{"formula": "orthorhombic Ag4Au3", "sg": "Immm", "case": "(010) surface plane, film 8.2 angstroms in thickness", "xc": "r²SCAN", "mean distance to the nearest neighbour [Å]": 2.866, "distance between the film's outermost nuclei [Å]": 6.214, "shortest distance between two atoms [Å]": 2.849}